crystal  system  functional  remark  ΔBE(Co 2p3/2) vs. the substrate peak [eV]
clean Co(0001) surface  surface Co atom (bonded to 9 Co, and to F of the adsorbate; 0.1 Å above the adsorbate-free surface's top heavy atom; one of 4 alike) beside reacted F2 (split into 2 × F (on Co)), adsorption density 1.19 nm⁻²  RPBE ΔSCF on r2SCAN+rVV10 geometries  its lab check passed, but had no case like this; other products may be lower; about the mean of a spin-split line  -0.19